{"formula": "amorphous InGaZnO4 cooled from the melt at 270 K/ps", "case": "O atom (bonded to 2 In and 1 Ga; 3.80 Å from the defect) at an O vacancy (charge 0; the missing O was bonded to 2 In and 1 Ga; nearest metals Ga at 1.7 Å, In at 2.0 Å, In at 2.5 Å, Zn at 2.9 Å and In at 3.0 Å)", "xc": "r2SCAN meta-GGA", "remark": "such values missed their lab check; a learned potential made the glass", "nuclear quadrupole coupling constant C_Q of ¹⁷O [MHz]": 3.05, "quadrupolar asymmetry parameter η_Q": 0.74}
{"formula": "amorphous In-Ga-Zn oxide (In:Ga:Zn = 4:2:3)", "case": "O atom (neighbours Ga at 1.82 Å (which has 4 O), Zn at 1.99 Å (5 O), In at 2.08 Å (6 O); 3.38 Å from the defect) at an O vacancy (charge 0; the missing O was bonded to 1 In and 2 Ga; nearest metals Ga at 1.5 Å, In at 1.7 Å, Ga at 2.9 Å, In at 3.0 Å and Zn at 3.2 Å)", "xc": "LAK on r2SCAN geometries", "remark": "such values missed their lab check; a learned potential made the glass", "nuclear quadrupole coupling constant C_Q of ¹⁷O [MHz]": 4.66, "quadrupolar asymmetry parameter η_Q": 0.48}
{"formula": "amorphous oxide with a metal composition of In:Ga:Zn = 2:1:2", "case": "O atom (bonded to 1 In, 1 Ga and 2 Zn; 3.79 Å from the defect) at interstitial H (charge -1; as a hydroxyl; nearest metals Zn at 2.4 Å, Ga at 2.5 Å, Ga at 2.6 Å, In at 2.8 Å and Ga at 2.8 Å)", "xc": "HSE06 on r2SCAN geometries", "remark": "such values missed their lab check; a learned potential made the glass; the structure isn't a minimum in HSE06; it may ionize in a larger cell; metals trap two of the electrons, and in HSE06 such forms are almost never as stable as charge +1; includes a lasting rearrangement of the glass; the sign means little, as η is near 1", "nuclear quadrupole coupling constant C_Q of ¹⁷O [MHz]": 2.29}
{"formula": "amorphous In-Ga-Zn oxide (In:Ga:Zn = 5:1:6)", "case": "O atom (bonded to 1 In and 3 Zn; 3.71 Å from the defect) at interstitial H (charge +1; as a hydroxyl; nearest metals In at 2.5 Å, In at 2.7 Å, In at 2.7 Å, Zn at 2.8 Å and Zn at 3.0 Å)", "xc": "LAK on r2SCAN geometries", "remark": "such values missed their lab check; a learned potential made the glass", "nuclear quadrupole coupling constant C_Q of ¹⁷O [MHz]": -1.67}
{"formula": "amorphous oxide with a metal composition of In:Ga:Zn = 2:1:3", "case": "O atom (bonded to 1 In, 1 Ga and 2 Zn; 2.93 Å from the defect) at an O vacancy holding two H (charge 0; as two H on metals; the missing O was bonded to 1 In, 1 Ga and 2 Zn; nearest metals Ga at 1.9 Å, Zn at 2.1 Å, Zn at 2.1 Å, In at 2.4 Å and Zn at 3.3 Å)", "xc": "r2SCAN meta-GGA", "remark": "such values missed their lab check; a learned potential made the glass", "nuclear quadrupole coupling constant C_Q of ¹⁷O [MHz]": 2.01, "quadrupolar asymmetry parameter η_Q": 0.47}
{"formula": "amorphous oxide with a metal composition of In:Ga:Zn = 1:1:4", "case": "O atom (bonded to 1 Ga and 2 Zn; 3.30 Å from the defect) at an O vacancy (charge 0; the missing O was bonded to 2 In and 2 Zn; nearest metals In at 1.8 Å, In at 2.2 Å, Zn at 2.4 Å, Zn at 3.0 Å and Zn at 3.4 Å)", "xc": "LAK on r2SCAN geometries", "remark": "such values missed their lab check; a learned potential made the glass; it may ionize in a larger cell", "nuclear quadrupole coupling constant C_Q of ¹⁷O [MHz]": 2.63}
{"formula": "amorphous oxide with a metal composition of In:Ga:Zn = 2:1:1", "case": "O atom (bonded to 1 In, 1 Ga and 1 Zn; to 1 In, 2 Ga and 1 Zn without the defect; 1.59 Å from the defect) at interstitial H (charge +1; as a hydroxyl; nearest metals Ga at 2.5 Å, Zn at 2.6 Å, In at 2.7 Å, Zn at 2.8 Å and In at 3.0 Å)", "xc": "LAK on r2SCAN geometries", "remark": "such values missed their lab check; a learned potential made the glass; includes a lasting rearrangement of the glass", "nuclear quadrupole coupling constant C_Q of ¹⁷O [MHz]": -2.87}
{"formula": "non-crystalline Ga-Zn oxide of metal composition Ga:Zn = 5:1", "case": "O atom (bonded to 3 Ga; 3.83 Å from the defect) at an O vacancy (charge +2; the missing O was bonded to 2 Ga and 1 Zn; nearest metals Ga at 2.0 Å, Zn at 2.4 Å, Ga at 2.9 Å, Ga at 3.0 Å and Ga at 3.1 Å)", "xc": "r2SCAN meta-GGA", "remark": "such values missed their lab check; a learned potential made the glass; includes a lasting rearrangement of the glass", "nuclear quadrupole coupling constant C_Q of ¹⁷O [MHz]": 5.90, "quadrupolar asymmetry parameter η_Q": 0.05}
{"formula": "non-crystalline In-Ga oxide of metal composition In:Ga = 3:1", "case": "O atom (bonded to 3 Ga at 1.87 to 1.93 Å), defect-free, quenched sample 2", "xc": "r2SCAN meta-GGA", "remark": "such values missed their lab check; a learned potential made the glass", "nuclear quadrupole coupling constant C_Q of ¹⁷O [MHz]": 7.32, "quadrupolar asymmetry parameter η_Q": 0.12}
{"formula": "amorphous oxide with a metal composition of In:Ga:Zn = 3:1:2", "case": "O atom (bonded to 3 In and 1 Zn at 2.12 to 2.29 Å), defect-free, quenched sample 6", "xc": "LAK on r2SCAN geometries", "remark": "such values missed their lab check; a learned potential made the glass", "nuclear quadrupole coupling constant C_Q of ¹⁷O [MHz]": 3.62}
{"formula": "amorphous In-Zn oxide (In:Zn = 1:3)", "case": "O atom (bonded to 2 In and 2 Zn at 1.99 to 2.19 Å), defect-free, quenched sample 4", "xc": "LAK on r2SCAN geometries", "remark": "such values missed their lab check; a learned potential made the glass", "nuclear quadrupole coupling constant C_Q of ¹⁷O [MHz]": 1.47}
{"formula": "glassy Ga2O3", "case": "O atom (bonded to 3 Ga; 3.07 Å from the defect) at interstitial H (charge -1; as H on metal; nearest metals Ga at 1.5 Å, Ga at 2.9 Å, Ga at 2.9 Å, Ga at 3.0 Å and Ga at 3.3 Å)", "xc": "HSE06 on r2SCAN geometries", "remark": "such values missed their lab check; a learned potential made the glass; usually not the lowest form at this charge", "nuclear quadrupole coupling constant C_Q of ¹⁷O [MHz]": 4.18}
{"formula": "amorphous oxide with a metal composition of In:Ga:Zn = 10:1:1", "case": "O atom (bonded to 2 In and 1 Ga at 1.85 to 2.15 Å), defect-free, quenched sample 4", "xc": "r2SCAN meta-GGA", "remark": "such values missed their lab check; a learned potential made the glass", "nuclear quadrupole coupling constant C_Q of ¹⁷O [MHz]": 4.61, "quadrupolar asymmetry parameter η_Q": 0.70}
{"formula": "amorphous Ga-Zn oxide (Ga:Zn = 1:5)", "case": "O atom (bonded to 1 Ga and 2 Zn; 3.02 Å from the defect) at an O vacancy holding one H (charge -1; as H on metal; the missing O was bonded to 4 Zn; nearest metals Zn at 1.4 Å, Zn at 1.6 Å, Zn at 1.8 Å, Zn at 2.2 Å and Zn at 3.6 Å)", "xc": "HSE06 on r2SCAN geometries", "remark": "such values missed their lab check; a learned potential made the glass; metals trap two of the electrons, and in HSE06 such forms are almost never as stable as charge +1; the sign means little, as η is near 1", "nuclear quadrupole coupling constant C_Q of ¹⁷O [MHz]": 3.56}
{"formula": "glassy In2O3", "case": "O atom (bonded to 4 In; 3.19 Å from the defect) at an O vacancy (charge 0; the missing O was bonded to 3 In; nearest metals In at 1.5 Å, In at 1.8 Å, In at 3.0 Å, In at 3.6 Å and In at 3.7 Å)", "xc": "LAK on r2SCAN geometries", "remark": "such values missed their lab check; a learned potential made the glass", "nuclear quadrupole coupling constant C_Q of ¹⁷O [MHz]": 1.11}
{"formula": "amorphous oxide with a metal composition of In:Ga:Zn = 1:3:6", "case": "O atom (bonded to 1 Ga and 3 Zn; 3.10 Å from the defect) at an O vacancy (charge +2; the missing O was bonded to 1 In and 2 Zn; nearest metals In at 2.3 Å, Zn at 2.6 Å, Zn at 2.9 Å, Zn at 2.9 Å and Zn at 3.1 Å)", "xc": "LAK on r2SCAN geometries", "remark": "such values missed their lab check; a learned potential made the glass", "nuclear quadrupole coupling constant C_Q of ¹⁷O [MHz]": 0.49}